Simulation summary

Crystal	Space group	Functional	Result
SrNbIr2Al	I-4m2	r2SCAN	states at the Fermi level 0.83 per eV per atom
MnFePt6	P4/mmm	r2SCAN	field gradient Vzz (Mn) 0.02 ×10²¹ V/m²; field gradient Vzz (Fe) 0.96 ×10²¹ V/m²; field gradient's asymmetry (Fe) 0.00
C6H9ClN4O5	P-1	r2SCAN+rVV10 shifted to the HSE06 gap	refractive index at 589 nm (at 33° from b) 1.54; refractive index at 589 nm (at 37° from c) 1.79; refractive index at 589 nm (at 50° from a) 1.88
Sn(BF4)I	C2/m	r2SCAN+rVV10	mean electron effective mass 1.30 electron masses
Hf3Ti2Ga3	P6_3/mcm	r2SCAN	net magnetic moment 0.21 μB per atom
AuSbTeO6	P-31c	r2SCAN	states at the Fermi level 0.12 per eV per atom
TaRhIr2	P4/mmm	r2SCAN	permittivity at 633 nm (ε1) 23; permittivity at 633 nm (ε2) 28
BaLa2Mn6Si6	I4/mmm	r2SCAN	volume 19.5 Å³ per atom
SrPdP	P63/mmc	r2SCAN	plasma frequency 4.80 eV; rms Fermi velocity 6.44 ×10⁵ m/s; resistivity times mean free path 16.9 ×10⁻¹⁶ Ω m²; lowest plasma frequency 0.87 eV; highest plasma frequency 5.85 eV; resistivity times mean free path along best axis 11.6 ×10⁻¹⁶ Ω m²
CuMn5(PO4)4	P2_1	HSE06	calculated least direct gap 2.24 eV
Cs3HgCl5	Pnma	r2SCAN with spin–orbit coupling	valence spin splitting 0.00 meV; valence spin splitting coefficient α 0.00 eV Å; conduction spin splitting 0.00 meV; conduction spin splitting coefficient α 0.00 eV Å
CsK3Cd2Sn2	Pm	r2SCAN	mean Bader charge (Cs) 0.64 e; mean Bader charge (K) 0.74 e; mean Bader charge (Cd) -0.30 e; mean Bader charge (Sn) -1.13 e
RaCaOsO6	P312	r2SCAN	field gradient Vzz (Ra) -9.12 ×10²¹ V/m²; field gradient's asymmetry (Ra) 0.00; field gradient Vzz (Ca) 1.90 ×10²¹ V/m²; field gradient's asymmetry (Ca) 0.00; quadrupole coupling size (Ca) 1.88 MHz; highest NQR line (Ca) 0.402 MHz
PdCu2Al4	I4/mmm	r2SCAN	mean Bader charge (Pd) -2.79 e; mean Bader charge (Cu) -1.62 e; mean Bader charge (Al) 1.51 e
Ag3GeP7	P21/m	r2SCAN	nearest neighbours (P–P) 2.18 Å; nearest neighbours (Ge–P) 2.44 Å; nearest neighbours (Ag–P) 2.49 Å
Sr2Sc2O5	C2/m	r2SCAN shifted to the HSE06 gap	onset of direct absorption at 1 per μm 5.36 eV; calculated onset above band gap 0.10 eV; onset of direct absorption at 10 per μm 5.71 eV; direct absorption at 589 nm 0.00 per μm; efficiency of an ideal solar cell 0.5 μm thick by direct absorption 0.0 %
HfNbAu6	C2/m	r2SCAN	mean interband ε2 from 800 to 2500 nm 34
C12H16CoN6O2S2	P-1	r2SCAN+rVV10	hole mass (at 6° from a) 8.4 m_e; hole mass (at 8° from the normal to the ac plane) 43 m_e
Ru2Rh2Pt	P-3m1	r2SCAN	permittivity at 633 nm (ε1) -26; permittivity at 633 nm (ε2) 44
RhVO4	Pnc2	HSE06	calculated band gap 1.30 eV
PbBiIO6	P312	r2SCAN with spin–orbit coupling	r2SCAN gap with the coupling 1.89 eV
Sr8La	I4/mmm	r2SCAN	net magnetic moment 0.07 μB per atom
ThSnI6	P-31c	r2SCAN+rVV10	bulk over shear modulus 2.08; longitudinal sound speed 2.42 km/s; transverse sound speed 1.31 km/s; mean sound speed 1.46 km/s; Debye temperature 124 K; minimum lattice thermal conductivity 0.23 W/(m K)
Sr3Ag7Al2	R-3m	r2SCAN	unscreened plasma energy of free electrons 3.49 eV; least unscreened plasma energy over polarisations 3.41 eV; lowest plasmon 8.47 eV; plasmonic quality −ε1/ε2 at 633 nm 1.5; sunlight absorbed by an opaque piece 24 %; daylight through a 10 nm film 40 %
KScSiS4	P2_1	r2SCAN	distance to the next valence band 0.00 eV
NbSeSCl2	P-1	r2SCAN+rVV10	electron mass within layers 1.6 m_e; electron density of states mass 2.3 m_e; effective density of conduction states at 300 K 8.7e+19 per cm³; distance to the next conduction band 0.48 eV; hole mass 2.7 m_e; hole mass within layers 4.5 m_e
Rb2PuI4Br2	C2/m	r2SCAN+rVV10 shifted to the HSE06 gap	calculated onset above band gap 0.23 eV; onset of direct absorption at 10 per μm 2.36 eV; direct absorption at 589 nm 6.7 per μm; efficiency of an ideal solar cell 0.5 μm thick by direct absorption 23.3 %
Ta3PdN	Cmcm	r2SCAN	absorption of a small sphere in water (400 to 700 nm) 13 μm²/μm³; absorption of a small sphere in water (700 to 1350 nm) 4.2 μm²/μm³
NiPtGeO6	P-31c	r2SCAN+U	log moment slope with log volume 0.00; hydrostatic bulk modulus 152 GPa
MnIr2Al4	R-3m	r2SCAN	sizes of spin moments (with spin-orbit coupling, Mn) 3.55 μB; net spin moment (with spin-orbit coupling) 3.46 μB per formula unit
La4Pd5Au2	P2/m	r2SCAN	volume 23.3 Å³ per atom
Na2Ni2ZrS4	P-1	r2SCAN	volume 18.0 Å³ per atom